DFT results

crystal & symmetry & theory & formation energy [eV per atom] \\
\hline
scandium gold silicide (ScAuSi) & F-43m & DFT (PBEsol) & -0.72 \\
LiTl₂AlCl₆ & Fm3̄m & HSE06 hybrid DFT & -1.47 \\
MgP$_{4}$ (magnesium tetraphosphide) & P2$_{1}$/c & PET-OMAD-S (machine-learned potential) & -0.33 \\
AlNaNH & P6$_{3}$mc & RPA@r²SCAN & -0.83 \\
Zr3Ti3Sn2P & P-62m & HSE06 hybrid DFT & -0.86 \\
Cd₄Mg₂SSe₄Te & C2/m & mBEEF & -0.72 \\
In$_{5}$NP$_{2}$As$_{2}$ & R3m & AM05 & -0.07 \\
Sn$_{7}$S$_{2}$SeTe$_{4}$ & R3m & r2SCAN meta-GGA & -0.31 \\